Simulation summary

Within r2SCAN-D4/SMD//B3LYP-D4, the aqueous Si(OH)3-OSi(OH)3 + HF2⁻ reaction (Si–O cleavage, SiO2 cluster model) (1 further explicit water, etchant at 1 mol/L, associative path) (remark: this method missed its lab check; with so few waters the separated reactants lie too high, so the etchant seems too reactive) is found to have a ΔG‡(25 °C, largest rise from reactants or any earlier minimum) of 42.6 kJ mol⁻¹ and a log10(k_Eyring/s⁻¹) per bond at 25 °C with 1 mol/L etchant of 5.3.
Within optB88-vdW//rev-vdW-DF2, the decomposition of surface-bound HCHO to surface-bound HCO and hydrogen adatom on Ru(0001) (remark: the same calculation in rev-vdW-DF2 missed its lab check) is found to have an ETS − EIS, with the adsorbed reactant as initial state of 0.21 eV and a transition-state energy relative to the gas-phase reactant of -1.15 eV.
1,3-dimethylimidazol-2-ylidene adsorbed on Si0.5Ge0.5(100)-(2×1), with one H on each dimer atom (molecular adsorption, coverage 0.82 nm⁻²) was studied in r2SCAN+rVV10 (remark: one random arrangement of the alloy; at best metastable, as a reacted form is lower in r2SCAN+rVV10; a bond of the surface opens), where its adsorbate net charge from Bader analysis equals -0.04 e and its ΔE_vac on adsorption equals -1.66 eV.
the product complex of the gas-phase reaction Si(CH3)2(N(CH3)2)2 + HOSiH2OSiH2OH → Si(CH3)2(N(CH3)2)(OSiH2OSiH2OH) + HN(CH3)2 (singlet; path: proton relay through the neighboring OH; second reactant: a molecular model of a pair of neighbouring silanols; surface modeled: silica) was studied in r2SCAN-D4//ωB97X-D3(BJ) (remark: not checked against measurements), where its 298 K enthalpy referenced to the isolated reactants equals -126.3 kJ mol⁻¹.
Within HSE06 on r2SCAN geometries, interstitial H (charge 0; as H on metal; nearest metals Zn at 1.7 Å, In at 2.3 Å, Zn at 2.4 Å, Zn at 2.6 Å and In at 3.2 Å) in non-crystalline In-Zn oxide of metal composition In:Zn = 2:1 (remark: not checked against measurements; a learned potential made the glass; the structure isn't a minimum in HSE06; this form is never the stable one in HSE06) is found to have a standard deviation of the complete electron paramagnetic resonance line shape from hyperfine coupling to indium, gallium and hydrogen nuclei of 22.6 mT, a standard deviation of the full EPR spectrum due to In, Ga and H hyperfine splittings excluding the largest-contributing nucleus of 15.6 mT and a participation ratio (PR) of the spin density as a fraction of a roughly 170-atom cell of 0.037.
Within harmonic transition-state theory on rev-vdW-DF2, the reaction SiH2Cl2* → SiHCl2* + H* on Si-terminated ZrSi2(021) (axes c < a < b) (remark: this method missed its lab check on barriers) is found to have a log10 of the rate constant of the forward reaction in s⁻¹ at 200 °C of 11.6, a log10 of the rate constant of the forward reaction in s⁻¹ at 300 °C of 11.8, a log10 of the rate constant of the forward reaction in s⁻¹ at 400 °C of 11.8, a common logarithm of the rate constant of the back reaction in s⁻¹ per site, at 300 °C and unit coverages of 1.3 and a base-10 logarithm of the reactive sticking coefficient at 300 °C of -0.8.
Within TASK, Mg2Cu in Fddd, no. 70 (axes labelled so that c > b > a) (remark: not checked against measurements) is found to have a ballistic conductance per unit area across the (001) plane of 0.403 ×10¹⁵ S/m², a ballistic conductance per unit area across the (100) plane of 0.520 ×10¹⁵ S/m², a ballistic conductance per unit area across the (010) plane of 0.462 ×10¹⁵ S/m², a ballistic conductance per unit area across the (110) plane of 0.502 ×10¹⁵ S/m², a ballistic conductance per unit area across the (101) plane of 0.514 ×10¹⁵ S/m² and a ballistic conductance per unit area across the (011) plane of 0.451 ×10¹⁵ S/m².
a single gas-phase pair of neutral Co atoms (lowest potential curve found, separated-atom asymptote set to zero) was studied in scalar-relativistic MP2 (remark: not checked against measurements), where its interaction potential at an internuclear distance of 0.25 Å equals 7823.4 eV, its interaction potential at an internuclear distance of 0.3 Å equals 5052.7 eV, its interaction potential at an internuclear distance of 0.35 Å equals 3443.0 eV, its interaction potential at an internuclear distance of 0.4 Å equals 2423.0 eV, its interaction potential at an internuclear distance of 0.45 Å equals 1659.0 eV and its interaction potential at an internuclear distance of 0.5 Å equals 1153.1 eV.